Fe8Al (I4/mmm) was studied in r2SCAN-L (remark: doubtful: it includes the strain energy of another functional's geometry), where its E_form equals -0.07 eV/atom.

Pb₅BeS₃Se₃ (P3m1) was studied in PET-MAD-S 1.6 (machine-learned potential), where its E_form equals -0.52 eV/atom.

Within DFT (PBEsol), Cu₂CdSnS₄ (Pmm2) is found to have an E_form of -0.41 eV/atom.

Within OFR2, Ni₄In₃Sn₂Sb (P3m1) is found to have an E_form of -0.19 eV/atom.